Simulation summary

InGaZnO4 (amorphous, quench rate = 3 K/ps), O atom (neighbours Zn at 1.97 Å (which has 4 O), In at 2.23 Å (6 O), In at 2.26 Å (6 O), In at 2.27 Å (6 O)), undefected host, quenched structure no. 4, broadening width 1 eV, energies corrected to reproduce the experimental peak in ZnO by LAK with a full core hole on r2SCAN geometries (remark: such values missed their lab check; a learned potential made the glass) -> onset of the O K-edge absorption (where the cross-section reaches 0.25 Mb) 531.59 eV, centroid of the O K-edge absorption (over 528 to 548 eV) 538.17 eV, peak energy of the O K-edge absorption (1st of 3 peaks) 533.1 eV, peak energy of the O K-edge absorption (2nd of 3 peaks) 537.2 eV, peak energy of the O K-edge absorption (3rd of 3 peaks) 539.3 eV